First-principles data

ωB97M-V/SMD//B3LYP-D4 with 12 explicit outer waters predicts that [RuO$_{3}$(OH)(H$_{2}$O)] in water (trigonal bipyramidal, doublet) (remark: spin-contaminated) has a mean total intrinsic atomic orbital charge on the outer waters of 0.16 e.
ωB97M-V/SMD//B3LYP-D4 with 12 explicit outer waters predicts that aqueous-phase [Ru(OH)(H$_{2}$O)$_{5}$]+ (oct., spin mult. 1) has a mean total intrinsic atomic orbital charge on the outer waters of 0.22 e.
ωB97M-V/SMD//B3LYP-D4 with 12 explicit outer waters gives the C$_{2}$O$_{4}$²⁻ anion in an aqueous medium (singlet; ligand, in any protonation state: oxalate) a mean total intrinsic atomic orbital charge on the outer waters of -0.57 e.
ωB97M-V/SMD//B3LYP-D4 with 12 explicit outer waters gives C$_{2}$H$_{2}$O$_{4}$ in water (singlet, protonated at carboxyl O ×2; ligand, in any protonation state: oxalate) a mean total intrinsic atomic orbital charge on the outer waters of 0.19 e.
ωB97M-V/SMD//B3LYP-D4 with 12 explicit outer waters predicts that [Hf(OH)$_{4}$(H$_{2}$O)$_{2}$] in water (oct., spin mult. 1) has a mean total intrinsic atomic orbital charge on the outer waters of 0.05 e.
ωB97M-V/SMD//B3LYP-D4 with 12 explicit outer waters predicts that the aqueous H$_{2}$PO$_{4}$⁻ ion (singlet, protonated at phosphoryl O ×2; ligand, in any protonation state: phosphate) has a mean total intrinsic atomic orbital charge on the outer waters of -0.22 e.
ωB97M-V/SMD//B3LYP-D4 with 12 explicit outer waters gives MnO$_{4}$⁻ (aq) (singlet with a tetrahedral ligand arrangement) a mean total intrinsic atomic orbital charge on the outer waters of -0.14 e.
ωB97M-V/SMD//B3LYP-D4 with 12 explicit outer waters predicts that C$_{9}$H$_{7}$NO in water (singlet, protonated at phenolic O; ligand, in any protonation state: 8-hydroxyquinolinate) has a mean total intrinsic atomic orbital charge on the outer waters of -0.10 e.
ωB97M-V/SMD//B3LYP-D4 with 12 explicit outer waters predicts that [Mn(H$_{2}$O)$_{6}$]2+ in water (geometry: octahedral, multiplicity: 6) has a mean total intrinsic atomic orbital charge on the outer waters of 0.58 e.
ωB97M-V/SMD//B3LYP-D4 with 12 explicit outer waters gives [PO(OH)$_{3}$] in water (singlet with a tetrahedral ligand arrangement) a mean total intrinsic atomic orbital charge on the outer waters of 0.21 e.